DFT results

reaction Mo((CH3)3CN)(N(CH3)2)2* → Mo(N(CH3)2)2* + (CH3)3CN* on Mo(111)
functional: harmonic transition-state theory on rev-vdW-DF2
remark: this method missed its lab check on barriers
log10 of the forward rate constant in s⁻¹ at 200 °C: 9.0
log10 of the forward rate constant in s⁻¹ at 300 °C: 9.7
log10 of the forward rate constant in s⁻¹ at 400 °C: 10.2